Computed values

compound; system; theory; remark; activation energy for molecular desorption from the Arrhenius equation at 250 °C [eV]; log10 A (s⁻¹), molecular desorption, 250 °C; 150 °C rate constant for desorption as the intact molecule, as log10(k/s⁻¹); 250 °C rate constant for desorption as the intact molecule, as log10(k/s⁻¹); 350 °C rate constant for desorption as the intact molecule, as log10(k/s⁻¹)
bare TiN(100); "tricarbonyl(trimethylenemethane)ruthenium adsorbed on a full inhibitor layer of 3-hexyne (bound by hexyne → C6H9* + ½ H2; 2.8 per nm²), less one molecule per cell,, 1.78 nm² cell"; transition-state theory on r2SCAN+rVV10; "not checked against measurements; its electronic state is in doubt; with estimated vibrations"; 0.86; 19.7; 9.4; 11.4; 12.7
a-HfO2 (6.7 OH/nm²); "dichlorobis(cyclopentadienyl)hafnium adsorbed on a full inhibitor layer of bis(dimethylamino)dimethylsilane (bound by SiMe2(NMe2)2 + H* → SiC4H12N* + C2H7N; 1.7 per nm²), less one molecule per cell,, in-plane cell area 1.19 nm²"; transition-state theory on r2SCAN+rVV10; "not checked against measurements; one patch of a glass that a learned potential made; with estimated vibrations"; 1.20; 17.6; 3.3; 6.1; 7.9
clean Ru(0001) surface; "tetrakis(dimethylamido)hafnium adsorbed on a full inhibitor layer of acetylacetone (enol) (bound by Hacac → C5H7O2* + ½ H2; 2.5 per nm²), less one molecule per cell,, in-plane cell area 1.57 nm²"; transition-state theory on r2SCAN+rVV10; "not checked against measurements; with estimated vibrations"; 0.94; 19.1; 7.9; 10.0; 11.5
a-Si3N4 surface bearing 4.3 NH2 groups and 4.3 NH groups per nm²; butylsilane adsorbed, in-plane cell area 1.16 nm²; transition-state theory on r2SCAN+rVV10; "not checked against measurements; one patch of a glass that a learned potential made; the slab has a lower form"; 0.55; 17.4; 10.8; 12.1; 12.9